Crystal & Space group & System & Theory & Result \\
\hline
corundum (alumina) & - & C dopant on an Al site paired with an Y dopant on an Al site, charge state -1 & DFT-r2SCAN & Q_O (Bader, single atom at r = 1.1 Å from the defect centre) -1.40 e; Q_O (Bader, single atom at r = 1.8 Å from the defect centre) -1.40 e; Q_O (Bader, single atom at r = 2.1 Å from the defect centre) -1.54 e; Q_O (Bader, single atom at r = 2.3 Å from the defect centre) -1.41 e; Q_O (Bader, single atom at r = 2.4 Å from the defect centre) -1.64 e; Q_O (Bader, single atom at r = 2.6 Å from the defect centre) -1.63 e \\
hafnon (hafnium silicate) & - & N dopant on an O site paired with an O monovacancy, charge state +3 & DFT-r2SCAN & Q_O (Bader, single atom at r = 1.8 Å from the defect centre) -1.09 e; Q_Hf (Bader, single atom at r = 2.0 Å from the defect centre) 2.64 e; Q_Hf (Bader, single atom at r = 2.1 Å from the defect centre) 2.71 e; Q_O (Bader, single atom at r = 2.6 Å from the defect centre) -1.47 e; Q_O (Bader, single atom at r = 2.7 Å from the defect centre) -1.48 e; Q_O (Bader, single atom at r = 2.8 Å from the defect centre) -1.46 e \\
RuTi & Pm3̄m & O in an interstitial position, most stable position, O coordination: 2 Ru + 4 Ti & DFT-r2SCAN & net Bader charge of oxygen -1.28 e; oxygen atomic volume V from Bader partitioning 8.2 Å³ \\
bare monoclinic HfO2(-111) & - & surface O atom (bonded to 3 Hf, and to Si of the adsorbate; 0.5 Å below the adsorbate-free surface's top heavy atom) beside intact adsorbed SiH(NMe2)3, coverage 0.76 per nm² & r2SCAN on r2SCAN+rVV10 geometries & initial-state Bader charge of O (no core hole) -1.48 e; Bader charge of O with the core hole (hole charge included) -0.90 e \\